Computed values

| Formula | Symmetry | System | Method | Remark | Result |
|---|---|---|---|---|---|
| Ru_4 cluster on the clean W-terminated WC(0001) surface | - | lowest form found, unreacted with the surface | RPBE | the same calculation in r2SCAN+rVV10 missed its lab check; a larger cell may hold a lower, longer shape | cluster binding energy per atom vs. separated adatoms on the surface (positive = bound) 0.14 eV; energy required to detach a single atom from the cluster onto the bare surface as an isolated adatom 0.14 eV; per-atom energy with the bulk metal as zero 0.29 eV; average binding energy per atom of the supported cluster, free-atom reference (positive = bound) 5.68 eV; energy to split into supported clusters of 2 and 2 atoms 0.28 eV |
| tetragonal (P42/nmc) HfO2 with uncompensated vacancies on 1.56% of the O sites | - | clamped to the polar phase's (111) plane at 0% biaxial strain, in its own lowest orientation, Hf32O63 cell | PBEsol | the same calculation in r2SCAN+rVV10 missed its lab check | total energy difference with respect to the Pca2_1 ferroelectric film 73.4 meV per formula unit |
| diamond cubic Si | Fd-3m | interstitial Ge, charge +1, spin 1/2, about C3v symmetry, nucleus: Si with 4 Si at 2.35 to 2.36 Å, 5.76 Å from the atom with the most spin, mean of 3 alike | HSE06 | this charge is never the stable one; probably depends on the cell's size; the isotropic part lacks core polarization | ²⁹Si Fermi contact term -25.7 MHz; A_dip(²⁹Si) (A∥ = A_iso + 2A_dip) -0.12 MHz |
| Zn-Zr co-doped wurtzite GaN with 16.7% Zn and 16.7% Zr on the cation sites | - | stress-free, one quasi-random Ga32Zn8Zr8N48 cell | HSE06 on r2SCAN+rVV10 geometries | this method missed its lab check | calculated band-gap energy (counting any defect levels) 2.6 eV |
| a-HfO₂ with an OH site density of 6.7 sites/nm² | - | MoCl5 adsorbed on a full inhibitor layer of aniline (bound by aniline + OH* → C6H6N* + H2O; 4.2 per nm²), 1.19 nm² cell, gas at 10 Pa | transition-state theory on r2SCAN+rVV10 | not checked against measurements; one patch of a glass that a learned potential made; the adsorbed precursor is ionized, so this holds only at about one per cell; with estimated vibrations | log10 of the equilibrium fractional coverage of the molecular (non-dissociated) precursor state at 400 °C, ignoring its reactions -6.5 |
| the gas-phase reaction As(nPr)3 → AsH(nPr)2 + propene | - | - | ωB97M(2)//PBE0-D3(BJ) | not checked against measurements | ΔrH(298 K) 101.7 kJ mol⁻¹ |
| wurtzite GaN | P63mc | W migration by the interstitial mechanism, path: the lowest for long-range travel within one plane, charge +3 | r2SCAN | the supercell may bias an open shell's anisotropy; not checked against measurements | biaxial strain sensitivity of the activation energy for migration, (001) plane, tension positive -67 meV/%; min. dE_m/dε over orientations (uniaxial stress ∥ [100], tensile ε > 0) -75 meV/%; (∂E_m/∂ε)_max over orientations, uniaxial stress along [100], tension positive 48 meV/% |
| amorphous mixed oxide of indium, gallium and zinc in the atomic proportions 5:1:6 | - | O atom (neighbours Zn at 1.98 Å (which has 4 O), Zn at 1.99 Å (5 O), Zn at 2.04 Å (4 O), In at 2.20 Å (5 O); 2.46 Å from the defect) at interstitial H (charge 0; as H on metal; nearest metals Zn at 1.7 Å, In at 2.5 Å, Zn at 3.1 Å, In at 3.1 Å and In at 3.3 Å) | HSE06 on r2SCAN geometries | a learned potential made the glass; the structure isn't a minimum in HSE06; this form is never the stable one in HSE06 | ¹⁷O Fermi contact term -36.2 MHz; principal value of A(¹⁷O) with the smallest magnitude -17.3 MHz; principal ¹⁷O HFCC (middle in magnitude) -17.6 MHz; largest-magnitude principal component of the oxygen-17 hyperfine interaction -73.8 MHz |
| F_O defect in amorphous InGaZnO₄ | - | at an O site originally bonded to Ga at 1.81 Å, Zn at 2.00 Å, In at 2.10 Å | DD-PBE0 | a learned potential made the glass; not checked against measurements; one site in one model; includes a lasting rearrangement of the glass | (-/+) charge transition level below the CBM -0.41 eV |
| gas-phase dissociative ionization e⁻ + PMe2Ph → PMePh + CH3⁺ + 2 e⁻ | - | - | PBE0-D3(BJ)//ωB97X-D3(BJ) | not checked against measurements | thermochemical threshold E_th(0 K) 12.85 eV |
| bare copper(111) | - | reaction Ru(EtCp)2 → C14H17Ru* + H* (by C-H scission; Ru(EtCp)2 = bis(ethylcyclopentadienyl)ruthenium) at a full inhibitor layer of pivalic acid (bound by tBuCOOH → C5H9O2* + ½ H2; 3.4 per nm²), 1.48 nm² cell | r2SCAN+rVV10 | not checked against measurements; an unconfirmed saddle; the inhibitors move aside, over an unknown barrier | saddle-point energy relative to the isolated reactants 1.51 eV; energy barrier with respect to the adsorbed state 2.07 eV; change in transition-state energy due to the inhibitor (inhibited − uninhibited, most favorable site on each) 1.55 eV |
| interstitial H near the interface of pseudomorphic Al0.25Ga0.75N on GaN(0001) | - | 2.5 Å into the Al0.25Ga0.75N from interface 1, the Ga face, (0001), of GaN against Al0.25Ga0.75N, bonded to 1 N at charge +1, bonded to 3 Ga at charge -1 | HSE06 | one site in one model; a metastable level; this method missed its lab check; includes rebonding | vertical charge transition level above the GaN VBM (charge 0 → -1) 3.10 eV; relaxation energy after the vertical transition from charge 0 to -1 1.19 eV; vertical charge transition level above the GaN VBM (charge -1 → 0) 1.01 eV; relaxation energy after the vertical transition from charge -1 to 0 0.90 eV; mass-weighted displacement ΔQ between charge states 0 and -1 4.0 amu^½ Å |